DFT results

With DFT-PBEsol, we obtain for TiNiB₄ in #65 a ρ of 5.137 g/cc, a mean nearest-neighbour distance of 1.861 Å, an a of 7.032 Å, a cell length b of 8.944 Å, a c of 3.080 Å and a ⟨dNN⟩ (Ti site, 14-fold coordination) of 2.494 Å.

With DFT-r2SCAN, we obtain for Ga7As6Bi in I-4m2 a ρ of 5.683 g/cc, a mean nearest-neighbour distance of 2.483 Å, an a of 4.077 Å, a c of 40.31 Å and a ⟨dNN⟩ (Bi site, 4-fold coordination) of 2.658 Å.

Calculations on Ta₂TiMoP₄ in #156 with DFT-r2SCAN yield a ρ of 8.516 g/cc, a mean nearest-neighbour distance of 2.493 Å, an a of 3.284 Å, a c of 13.14 Å and a ⟨dNN⟩ (Ti site, 6-fold coordination) of 2.522 Å.

With DFT-r2SCAN, we obtain for CdZnSe2 in P3m1 a ρ of 5.418 g/cc, a mean nearest-neighbour distance of 2.527 Å, an a of 4.152 Å, a c of 20.68 Å and a ⟨dNN⟩ (Se site, 4-fold coordination) of 2.560 Å.